DFT results

low-density non-crystalline InGaZnO4 (mass density 5.53 g/cm³), O atom (of a hydroxyl; neighbours Ga at 2.12 Å (which has 5 O), In at 2.23 Å (6 O), In at 2.27 Å (5 O); H at 0.964 Å; 0.96 Å from the defect) at interstitial H (charge +1; as a hydroxyl; nearest metals In at 2.6 Å, Ga at 2.6 Å, In at 3.0 Å, Ga at 3.0 Å and Zn at 3.5 Å) | r2SCAN with half a core hole (remark: such values missed their lab check; a learned potential made the glass; includes a lasting rearrangement of the glass) | ΔE_onset (O K-edge XAS, relative to the same atom without the defect): 2.19 eV | O K-edge absorption centroid shift relative to the same atom without the defect: 1.18 eV